Calculated properties

| Crystal | Case | Method | Remark | Result |
|---|---|---|---|---|
| interstitial H in amorphous InGaZnO4 of low density (4.75 g/cm³) | 168-atom sample no. 6, Fermi level at the conduction band minimum, against ½H2 | r²SCAN | a learned potential made the glass; not checked against measurements; includes a lasting rearrangement of the glass | minimum E_form over sites (q = -1, hydroxyl next to 2 trapped electrons) -0.42 eV |
| H_i in a-In-Ga-Zn-O (In:Ga:Zn = 1:2:1) | structure 8, 171 atoms per cell, E_F = E_C, μ = ½E(H2) | r²SCAN | a learned potential made the glass; not checked against measurements | defect formation energy at the lowest-energy site, q = +1 -1.24 eV; E_form at the most stable site (q = -1, hydride only for q = -1) -0.02 eV |
| interstitial H in amorphous In-Ga-Zn oxide (In:Ga:Zn = 2:1:3) | 162-atom sample no. 7, Fermi level at the conduction band minimum, against ½H2 | HSE06 (relaxed in HSE06) | a learned potential made the glass; not checked against measurements | defect formation energy at the lowest-energy site, q = +1 -0.99 eV; E_form at the most stable site (q = -1, hydride only for q = -1) 0.57 eV |
| interstitial H in amorphous In-Zn oxide (In:Zn = 1:1) | 162-atom sample no. 1, Fermi level at the conduction band minimum, against ½H2 | DD-PBE0 | a learned potential made the glass; not checked against measurements; includes a lasting rearrangement of the glass | minimum E_form over sites (q = -1, hydroxyl next to 2 trapped electrons) -0.73 eV |